Simulation summary

With r2SCAN+rVV10 and r2SCAN, we obtain for Ga3AsTe2Se (space group Cm) an effective mass of the hole polaron of 0.44 m_e.
With DFT (r2SCAN), we obtain for tetragonal TaO2 (space group I41/a) an effective mass of the hole polaron of 10 m_e.
Calculations on triclinic ZnInGaTeS3 (space group P1) with r2SCAN+rVV10 and r2SCAN yield an effective mass of the hole polaron of 0.93 m_e.
Calculations on orthorhombic ZnGeAsP (space group I212121) with DFT (r2SCAN) yield an effective mass of the hole polaron of 0.35 m_e.
Calculations on monoclinic CdZnTe2 (space group Cm) with r2SCAN+rVV10 and r2SCAN yield an effective mass of the hole polaron of 0.40 m_e.
Calculations on monoclinic Bi2InO4F (space group C2/m) with DFT (r2SCAN) yield an effective mass of the hole polaron of 3.8 m_e.
With r2SCAN+rVV10 and r2SCAN, we obtain for monoclinic C10H10LiNO3 (space group C2) an effective mass of the hole polaron of 15 m_e.
With DFT (r2SCAN), we obtain for chalcopyrite MgSiP2 an effective mass of the hole polaron of 0.54 m_e.
With r2SCAN+rVV10 and r2SCAN, we obtain for rhombohedral Cd5SeS4 (space group R3m) an effective mass of the hole polaron of 1.5 m_e.
Calculations on Ba3GeO (space group Pnma) with r2SCAN+rVV10 and r2SCAN yield an effective mass of the hole polaron of 0.69 m_e.
Calculations on tetragonal Ti2Ni2InBi (space group I-42d) with DFT (r2SCAN) yield an effective mass of the hole polaron of 1.4 m_e.
Calculations on Mg2ZnN2 (space group I4/mmm) with DFT (r2SCAN) yield an effective mass of the hole polaron of 1.5 m_e.
With r2SCAN+rVV10 and r2SCAN, we obtain for rhombohedral Sr4TeS3 (space group R-3m) an effective mass of the hole polaron of 2.4 m_e.
With DFT (r2SCAN), we obtain for orthorhombic LaRhS3 (space group Pnma) an effective mass of the hole polaron of 1.4 m_e.
With r2SCAN+rVV10 and r2SCAN, we obtain for Rb2Ba3Cu2Sb2S10 (space group C2/m) an effective mass of the hole polaron of 8.6 m_e.
Calculations on orthorhombic Cd2ZnSe3 (space group Imm2) with r2SCAN+rVV10 and r2SCAN yield an effective mass of the hole polaron of 0.58 m_e.
Calculations on monoclinic GeTa2O6 (space group Cc) with DFT (r2SCAN) yield an effective mass of the hole polaron of 7.5 m_e.
With DFT (r2SCAN), we obtain for monoclinic ZnBe2Se3 (space group Cc) an effective mass of the hole polaron of 0.71 m_e.
Calculations on Sr3GaP3 (space group Cmce) with r2SCAN+rVV10 and r2SCAN yield an effective mass of the hole polaron of 0.87 m_e.
Calculations on monoclinic MgBe2Se3 (space group Cc) with DFT (r2SCAN) yield an effective mass of the hole polaron of 0.96 m_e.
Calculations on BaBS3 (space group P1) with r2SCAN+rVV10 and r2SCAN yield an effective mass of the hole polaron of 6.1 m_e.
Calculations on rhombohedral Ba3Al3P5 (space group R-3c) with r2SCAN+rVV10 and r2SCAN yield an effective mass of the hole polaron of 1.8 m_e.
Calculations on kesterite Cu2ZnGeSe4 with DFT (r2SCAN) yield an effective mass of the hole polaron of 0.43 m_e.
With DFT (r2SCAN), we obtain for orthorhombic RbNd2CuS4 (space group Cmcm) an effective mass of the hole polaron of 1.9 m_e.
With r2SCAN+rVV10 and r2SCAN, we obtain for triclinic ZnInGaTeSe3 (space group P1) an effective mass of the hole polaron of 0.52 m_e.
Calculations on wurtzite-stannite Cu2ZnGeS4 (space group Pmn21) with DFT (r2SCAN) yield an effective mass of the hole polaron of 0.86 m_e.
With DFT (r2SCAN), we obtain for defect chalcopyrite ZnGa2Se4 (space group I-4) an effective mass of the hole polaron of 0.94 m_e.
Calculations on tetragonal Cu2GaAlSe4 (space group I-4) with DFT (r2SCAN) yield an effective mass of the hole polaron of 0.69 m_e.
Calculations on ScSnO2F (space group P4mm) with DFT (r2SCAN) yield an effective mass of the hole polaron of 4.9 m_e.
Calculations on Pt2ZrO6 (space group P-31m) with DFT (r2SCAN) yield an effective mass of the hole polaron of 6.9 m_e.
With DFT (r2SCAN), we obtain for hexagonal ZnO (space group P63mc) an effective mass of the hole polaron of 3.5 m_e.
Calculations on tetragonal CuCd2InS4 (space group I-42m) with DFT (r2SCAN) yield an effective mass of the hole polaron of 1.3 m_e.